First-principles data

Compound; Case; Functional; Remark; Reaction energy (negative = exothermic) [eV]
threefold-coordinated Ga with a dangling bond, bonded to two As and one O, near the interface of Al2O3 on the cation-terminated In0.5Ga0.5As(001) surface; 0.5 Å into the In0.5Ga0.5As from interface 1, the upper cation-terminated (001) face of In0.5Ga0.5As against Al2O3, total charge 0, reaction: among the atoms of Ga• + NH3, a step that breaks N-H and forms Ga-H and Al-O; hybrid DFT (HSE06); "one path at one site in one model; an end point may not be fully relaxed; the path dips below its end; the products have a lower arrangement; not checked against measurements"; 1.47